First-principles data

Within PBEsol with a finer k-mesh on r2SCAN+rVV10 geometries, a shorted metal-ferroelectric-metal structure of Pca2_1 HfO₂(001) with Ti-terminated TiN(111) as top and bottom electrodes (8 cation planes thick, rock-salt TiN strained to fit the film, abrupt single-domain model, polarization counted from cubic fluorite, with 1/2 O added and 1/2 H added for each outermost cation at its top interface, polarized away from the top interface) (remark: not checked against measurements; includes any change in the interface's reconstruction) is found to have an energy change from the stoichiometric interface (relative to O2 and H2 at 0 K, uncorrected) of -5.65 eV per OH added.